{"formula": "PbPtTe", "sg": "P2₁3", "xc": "r²SCAN+rVV10", "D_calc [g/cm³]": 12.05, "decomposition energy ΔE_d (compound minus competing phases) [meV atom⁻¹]": -26, "energy of cohesion [eV per atom]": 4.33, "D(E_F) [per eV per atom]": 0.18}
{"formula": "Ni₃Pd₇", "sg": "C2/m", "xc": "r2SCAN", "D_calc [g/cm³]": 11.00, "energy of cohesion [eV per atom]": 4.25}
{"formula": "Ir₇Pt", "sg": "Fm3̄m", "xc": "r²SCAN+rVV10", "D_calc [g/cm³]": 22.52, "decomposition energy ΔE_d (compound minus competing phases) [meV atom⁻¹]": 53, "energy of cohesion [eV per atom]": 7.36, "D(E_F) [per eV per atom]": 0.99}
{"formula": "full-Heusler Rh₂MnGe", "xc": "r2SCAN", "D_calc [g/cm³]": 10.06, "decomposition energy ΔE_d (compound minus competing phases) [meV atom⁻¹]": -15, "energy of cohesion [eV per atom]": 5.07, "D(E_F) [per eV per atom]": 0.27}
{"formula": "Sc₄GeTe₄", "sg": "P3̄m1", "xc": "r²SCAN+D4", "D_calc [g/cm³]": 5.23, "D(E_F) [per eV per atom]": 0.096}
{"formula": "CuBSeS", "sg": "Cc", "xc": "rev-vdW-DF2", "D_calc [g/cm³]": 4.95, "decomposition energy ΔE_d (compound minus competing phases) [meV atom⁻¹]": 37}
{"formula": "SrBiSb", "sg": "Cmcm", "xc": "r²SCAN+rVV10", "D_calc [g/cm³]": 7.19, "decomposition energy ΔE_d (compound minus competing phases) [meV atom⁻¹]": 8, "energy of cohesion [eV per atom]": 3.20, "D(E_F) [per eV per atom]": 0.24}
{"formula": "defect chalcopyrite HgGa₂S₄", "sg": "I4̄", "experiment": "density = 4.9 g/cm³", "xc": "r2SCAN", "D_calc [g/cm³]": 4.85, "decomposition energy ΔE_d (compound minus competing phases) [meV atom⁻¹]": -28, "energy of cohesion [eV per atom]": 3.24}
{"formula": "SrLaBi", "sg": "I4/mmm", "xc": "r²SCAN+rVV10", "D_calc [g/cm³]": 6.68, "decomposition energy ΔE_d (compound minus competing phases) [meV atom⁻¹]": 13, "energy of cohesion [eV per atom]": 3.85, "D(E_F) [per eV per atom]": 0.67}
{"formula": "CaAgAs", "sg": "Pnma", "xc": "r2SCAN", "D_calc [g/cm³]": 5.71, "decomposition energy ΔE_d (compound minus competing phases) [meV atom⁻¹]": 32, "energy of cohesion [eV per atom]": 3.48}
{"formula": "SrPtO₃", "sg": "Pm3̄m", "xc": "r2SCAN", "D_calc [g/cm³]": 8.64, "decomposition energy ΔE_d (compound minus competing phases) [meV atom⁻¹]": 227, "energy of cohesion [eV per atom]": 4.69, "D(E_F) [per eV per atom]": 0.55}
{"formula": "B2 SrS", "experiment": "SrS (Fm-3m): density = 3.64 g/cm³ (pycnometry)", "xc": "r2SCAN", "D_calc [g/cm³]": 4.08, "decomposition energy ΔE_d (compound minus competing phases) [meV atom⁻¹]": 303}